reaction CH* → C* + H* on Al-terminated θ-CuAl2(001) by r2SCAN+rVV10//rev-vdW-DF2 (remark: the same calculation in rev-vdW-DF2 missed its lab check) -> transition-state energy relative to the adsorbed reactant 2.46 eV
adsorbate-free Ru (0001) facet, F atom (bonded to C; F-C 1.35 Å; one of 3 alike) of intact adsorbed hexafluoroacetylacetone (enol), coverage = 0.99/nm2 by PBEsol ΔSCF on r2SCAN+rVV10 geometries (remark: not checked against measurements) -> core-level F 1s binding-energy shift (relative to F bonded to C in gaseous Hhfac, 1.35 Å from its heavy neighbour, after adding the adsorbate-free surface's work function) -2.13 eV
hexagonal AlN (aluminum nitride) (space group P63mc), wurtzite, uniaxial tension along [10-11], all other stress components relaxed by HSE06 on r2SCAN geometries (remark: the same calculation in r2SCAN missed its lab check) -> ideal tensile strength (ITS) estimate at the critical strain from r2SCAN 46.6 GPa
bare CoSi2(111) slab whose topmost trilayer is Si–Co–Si, surface Co atom (bonded to 7 Si, and to Ti of the adsorbate; 0.6 Å below the adsorbate-free surface's top heavy atom) beside intact adsorbed Ti(NMe2)4, coverage = 0.91/nm2 by PBEsol ΔSCF on r2SCAN+rVV10 geometries (remark: its lab check passed, but had no case like this) -> Co 2p3/2 BE shift from the substrate signal -0.19 eV
amorphous SiO2 with 4.1 Si-CH3 per nm², C atom (bonded to 3 H and O; C-O 1.42 Å; one of 2 alike) of intact adsorbed Hf(OMe)4, coverage 0.69 per nm² by PBEsol ΔSCF on r2SCAN+rVV10 geometries (remark: not checked against measurements; one small patch, and a learned potential made the glass) -> C 1s ΔBE vs. C bonded to 3 H and O in Hf(OMe)4 gas -1.31 eV
diamond (carbon), Mg_C–H_i complex, charge -1, atom: C with 3 C at 1.46 to 1.53 Å and 1 Mg at 1.78 Å, 1.8 Å from the defect by r2SCAN ΔSCF (remark: such values missed their lab check) -> C 1s XPS chemical shift relative to the defect-free host -3.87 eV, initial-state component of the carbon 1s XPS chemical shift, referenced to the defect-free host -3.96 eV, final-state contribution to the C 1s core-level shift relative to the perfect crystal 0.09 eV
aqueous-phase hydrolysis of the Ge-Sn linkage by water in the GeH3-SnH3 cluster representing GeSn, pure water, 3 explicit water molecules added, direct reaction, no adduct formed by PBE0-D3(BJ)/SMD//B3LYP-D4 (remark: this method missed its lab check; the change with temperature is unreliable) -> base-10 logarithm of the per-bond Eyring rate (s⁻¹) in neat water at 80 °C -8.2, base-10 logarithm of the per-bond Eyring rate (s⁻¹) in neat water at 160 °C -5.5
gas-phase dissociative ionization e⁻ + disilazane → NSi2H6⁺ (rearranged) + H + 2 e⁻ by ωB97M-V//ωB97X-D3(BJ) (remark: not checked against measurements) -> 0 K thermochemical threshold energy 10.40 eV